Calculated properties

compound; space group; system; theory; remark; result
calcium titanium manganese oxide (Ca2TiMnO6); Fm-3m, no. 225; -; GGA-PBE; "not the ground state; doubtful"; hole mass (harmonic mean over directions) 2.732 m_e
ordered Mg0.5Zn0.5Te; P3m1, no. 156; -2.4% (0001) biaxial strain; DFT-LDA; -; "hole mass (harmonic mean over directions) 0.307 m_e; energy relative to the unstrained cell 9.173 meV/atom; mean in-plane stress, positive in tension -2.081 GPa"
BaMgS2; R-3m; -; GGA-PBEsol; -; "hole mass (harmonic mean over directions) 0.428 m_e; shear modulus (Hill average) 26.42 GPa; Young's modulus (Hill average) 68.72 GPa; elastic constant C11 82.90 GPa; elastic constant C12 44.23 GPa"
barium hafnium titanium oxide (Ba3HfTi2O9); Amm2, no. 38; -; SCAN; doubtful; hole mass (harmonic mean over directions) 1.452 m_e
ordered MgS0.8Se0.2; R3m, no. 160; -; DFT-LDA; -; hole mass (harmonic mean over directions) 0.688 m_e
Sr3SnSe; P3m1; -; GGA-PBE; doubtful; hole mass (harmonic mean over directions) 0.529 m_e
GeSiN2O; Cc, no. 9; +1.5% (100) biaxial strain; DFT-LDA; doubtful; hole mass (harmonic mean over directions) 4.321 m_e
alpha-silicon nitride; P31c, no. 159; -2% (0001) biaxial strain; GGA-PBEsol; -; "hole mass (harmonic mean over directions) 1.520 m_e; mean in-plane stress, positive in tension -9.585 GPa"
GaAl2PAs2; Cm, no. 8; -2.25% (001) biaxial strain; AM05; -; hole mass (harmonic mean over directions) 0.236 m_e
strontium titanium tin oxide (Sr2TiSnO6); I4/m, no. 87; -; GLLB-SC; doubtful; hole mass (harmonic mean over directions) 2.075 m_e
Rb3Sb2Cl9; P321, no. 150; keeping the Cs3Sb2Cl9 lattice; DFT-LDA; -; hole mass (harmonic mean over directions) 0.892 m_e
Cs2CdHgCl6; Fm-3m; -; LDA (VWN); doubtful: the gap is so narrow that the bands may be inverted; hole mass (harmonic mean over directions) 0.560 m_e
antimony trisulfide; -; ultrathin sheet, uniaxial strain εyy = +2%, y in-plane and ⊥ shortest lattice vector; r²SCAN; doubtful: the k-points may have missed a band edge, or a crossing of bands; hole mass (harmonic mean over directions) 1.434 m_e
potassium lithium vanadium sulfide (K2LiVS4); Fddd, no. 70; -; r²SCAN; -; hole mass (harmonic mean over directions) 1.988 m_e
Mg5Se4Te; I-4m2; -; GGA-PBEsol; -; hole mass (harmonic mean over directions) 0.709 m_e
Zn2HfGeO6; R3, no. 146; -; GGA-PBEsol; -; hole mass (harmonic mean over directions) 3.465 m_e
ordered W0.75Mo0.25SSe; Pm, no. 6; +0.75% [010] uniaxial strain; DFT-LDA; -; hole mass (harmonic mean over directions) 0.773 m_e
ordered GaP0.4As0.6; R3m, no. 160; -; GGA-PBEsol; -; hole mass (harmonic mean over directions) 0.131 m_e
RbLiIBr; R3m; -; r²SCAN+D4; -; hole mass (harmonic mean over directions) 1.058 m_e
Hf3S4Se2; P3m1; -; optB86b-vdW; -; "hole mass (harmonic mean over directions) 0.307 m_e; energy relative to the P-3m1 order with 33% unlike pairs -0.065 meV/atom"
ordered In0.75Ga0.25Se; Pm, no. 6; -; PBE+D3(BJ); doubtful: the gap is so narrow that the bands may be inverted; hole mass (harmonic mean over directions) 0.108 m_e
ordered GaP0.25As0.75; P3m1, no. 156; P = 4.5 GPa; GGA-PBE; -; hole mass (harmonic mean over directions) 0.145 m_e
VTaO4; P-4m2; -; r²SCAN; -; "hole mass (harmonic mean over directions) 2.817 m_e; largest spin moment on one atom 1.864 μB"
ordered AlSe0.5S0.5; P3m1, no. 156; +1.5% (0001) biaxial strain; PBE+D3(BJ); -; "hole mass (harmonic mean over directions) 0.504 m_e; energy relative to the unstrained cell 3.849 meV/atom; mean in-plane stress, positive in tension 1.769 GPa"
ordered Ga0.4Al0.6As; R3m, no. 160; -1.5% (10-10) biaxial strain; GGA-PBE; -; "hole mass (harmonic mean over directions) 0.152 m_e; energy relative to the unstrained cell 4.773 meV/atom; mean in-plane stress, positive in tension -2.142 GPa"
ordered Ga0.5Al0.5N; Cm, no. 8; -1.2% (100) biaxial strain; GGA-PBE; -; "hole mass (harmonic mean over directions) 0.652 m_e; energy relative to the unstrained cell 4.384 meV/atom; mean in-plane stress, positive in tension -5.318 GPa"
beta-SbO2; C2/c; +0.8% uniaxial strain along [001]; PBEsol+D3(BJ); doubtful; hole mass (harmonic mean over directions) 2.506 m_e
Sr3O2Se; I4/mmm; -; GGA-PBEsol; -; hole mass (harmonic mean over directions) 0.407 m_e
AgTaO3; R-3c; -1.5% uniaxial strain along [0001]; GGA-PBEsol; -; "hole mass (harmonic mean over directions) 1.874 m_e; energy relative to the unstrained cell 1.408 meV/atom; uniaxial stress, positive in tension -2.348 GPa"
TaO2Cl; P4/mmm; -; revPBE; doubtful; hole mass (harmonic mean over directions) 1.886 m_e
ordered InP0.875As0.125; Cm, no. 8; under biaxial strain of -3% in the (010) plane, other dimensions fixed; GGA-PBE; -; "hole mass (harmonic mean over directions) 0.141 m_e; energy relative to the unstrained cell 22.62 meV/atom; mean in-plane stress, positive in tension -4.768 GPa"
ordered In0.2Ga0.2Al0.6N; R3m, no. 160; -2% (0001) biaxial strain; r²SCAN; -; hole mass (harmonic mean over directions) 0.717 m_e